CuO (P4_2/mmc) (temperature: 300) was studied in Boltzmann equation in r2SCAN+U (remark: without scattering by spins), where its average lattice thermal conductivity at room temperature (r2SCAN+U) equals 56.6 W/m·K, its smallest principal value of the lattice thermal conductivity tensor at room temperature from the Boltzmann transport equation with r²SCAN+U equals 32.59 W/m·K and its r2SCAN+U Boltzmann-transport phonon thermal conductivity anisotropy factor (highest/lowest direction) at room temperature equals 2.11. Measurements on CuO (C2/c) find a thermal conductivity of 13.5 W/(m K) (298 K).

V2SiO4 (Fd-3m) (temperature: 300) was studied in Boltzmann equation in r2SCAN+U (remark: without scattering by spins), where its average lattice thermal conductivity at room temperature (r2SCAN+U) equals 36.0 W/m·K, its smallest principal value of the lattice thermal conductivity tensor at room temperature from the Boltzmann transport equation with r²SCAN+U equals 35.58 W/m·K and its r2SCAN+U Boltzmann-transport phonon thermal conductivity anisotropy factor (highest/lowest direction) at room temperature equals 1.00.

Ca2CuWO6 (P-1) (temperature: 300) was studied in Boltzmann equation in r2SCAN+U (remark: without scattering by spins), where its average lattice thermal conductivity at room temperature (r2SCAN+U) equals 3.45 W/m·K, its smallest principal value of the lattice thermal conductivity tensor at room temperature from the Boltzmann transport equation with r²SCAN+U equals 2.38 W/m·K and its r2SCAN+U Boltzmann-transport phonon thermal conductivity anisotropy factor (highest/lowest direction) at room temperature equals 1.71.

Sr3Ni2O6 (R-3c) (temperature: 300) was studied in Boltzmann equation in r2SCAN+U (remark: without scattering by spins), where its average lattice thermal conductivity at room temperature (r2SCAN+U) equals 4.96 W/m·K, its smallest principal value of the lattice thermal conductivity tensor at room temperature from the Boltzmann transport equation with r²SCAN+U equals 4.69 W/m·K and its r2SCAN+U Boltzmann-transport phonon thermal conductivity anisotropy factor (highest/lowest direction) at room temperature equals 1.18.

LiNiO2 (C2/m) (temperature: 300) was studied in Boltzmann equation in r2SCAN+U (remark: without scattering by spins), where its average lattice thermal conductivity at room temperature (r2SCAN+U) equals 15.6 W/m·K, its smallest principal value of the lattice thermal conductivity tensor at room temperature from the Boltzmann transport equation with r²SCAN+U equals 5.68 W/m·K and its r2SCAN+U Boltzmann-transport phonon thermal conductivity anisotropy factor (highest/lowest direction) at room temperature equals 4.92.

Within Boltzmann equation in r2SCAN+U, MgVO2 (P4/mmm) (temperature: 300) (remark: without scattering by spins) is found to have an average lattice thermal conductivity at room temperature (r2SCAN+U) of 41.0 W/m·K, a smallest principal value of the lattice thermal conductivity tensor at room temperature from the Boltzmann transport equation with r²SCAN+U of 35.86 W/m·K and a r2SCAN+U Boltzmann-transport phonon thermal conductivity anisotropy factor (highest/lowest direction) at room temperature of 1.22.

Within Boltzmann equation in r2SCAN+U, InMoO3 (R3c) (temperature: 300) (remark: without scattering by spins) is found to have an average lattice thermal conductivity at room temperature (r2SCAN+U) of 19.0 W/m·K, a smallest principal value of the lattice thermal conductivity tensor at room temperature from the Boltzmann transport equation with r²SCAN+U of 18.95 W/m·K and a r2SCAN+U Boltzmann-transport phonon thermal conductivity anisotropy factor (highest/lowest direction) at room temperature of 1.00.

Within Boltzmann equation in r2SCAN+U, Li2ZnTiO4 (I-42m) (temperature: 300) is found to have an average lattice thermal conductivity at room temperature (r2SCAN+U) of 19.1 W/m·K, a smallest principal value of the lattice thermal conductivity tensor at room temperature from the Boltzmann transport equation with r²SCAN+U of 12.83 W/m·K, a r2SCAN+U Boltzmann-transport phonon thermal conductivity anisotropy factor (highest/lowest direction) at room temperature of 1.73, an average frequency-normalised phonon broadening at room temperature from r2SCAN+U Boltzmann transport calculations of 0.98 % and a proportion of κ_lat due to intermode phonon tunnelling at room temperature (Boltzmann transport, r²SCAN+U) of 1.23 %.